First-principles data

formula & case & functional & remark & impurity segregation energy with respect to a substitutional lattice site in bulk TiSi2 (negative if bound) [eV] \\
\hline
Sn-for-Si substitution at the (113) twin interface in TiSi2 with the C54 structure & on the Si site 1.8 Å from the boundary plane, 1 solute atom per 0.72 nm², a < b < c setting & r2SCAN & not checked against measurements & -0.49 \\